r²SCAN+rVV10 gives tetragonal Tm₃Sb (space group P4₂/n) a net magnetic moment excluding 4f moments of 0.69 μB per formula unit, a magnetization μ₀M without 4f moments of 0.072 T and a percentage spin polarisation at EF without 4f moments of -3.

r2SCAN meta-GGA gives orthorhombic HoCr₆Ge₆ (space group Amm2) a net magnetic moment excluding 4f moments of 0.00 μB per formula unit.

r2SCAN meta-GGA predicts that monoclinic Nd₂Fe₂Si₂C (space group C2/m) has a net magnetic moment excluding 4f moments of 0.00 μB per formula unit.

r2SCAN meta-GGA gives TbCo9Si4 (space group I4/mcm) a net magnetic moment excluding 4f moments of 10.05 μB per formula unit, a magnetization μ₀M without 4f moments of 0.69 T and a percentage spin polarisation at EF without 4f moments of 58.

r2SCAN meta-GGA gives tetragonal NaDyCu₂F₈ (space group I422) a net magnetic moment excluding 4f moments of 0.00 μB per formula unit.

r2SCAN meta-GGA predicts that C15 SmRu₂ has a net magnetic moment excluding 4f moments of 0.32 μB per formula unit, a magnetization μ₀M without 4f moments of 0.068 T and a percentage spin polarisation at EF without 4f moments of -41.

r²SCAN+U gives DyFeGe2O7 (space group C2/m) a net magnetic moment excluding 4f moments of 0.00 μB per formula unit.

r2SCAN meta-GGA predicts that hexagonal Nd₄FeOS₆ (space group P6₃mc) has a net magnetic moment excluding 4f moments of 4 μB per formula unit and a magnetization μ₀M without 4f moments of 0.18 T.

r²SCAN+rVV10 gives hexagonal Dy₅Sb₃ (space group P6₃/mcm) a net magnetic moment excluding 4f moments of 0.00 μB per formula unit.

r²SCAN+rVV10 predicts that tetragonal HoZrSb (space group I4/mmm) has a net magnetic moment excluding 4f moments of 0.18 μB per formula unit, a magnetization μ₀M without 4f moments of 0.029 T and a percentage spin polarisation at EF without 4f moments of -8.

r2SCAN meta-GGA predicts that tetragonal NdCo₂Ge₂ (space group I4/mmm) has a net magnetic moment excluding 4f moments of 0.00 μB per formula unit.

r2SCAN meta-GGA gives monoclinic TmRuF₇ (space group P2₁/m) a net magnetic moment excluding 4f moments of 0.00 μB per formula unit.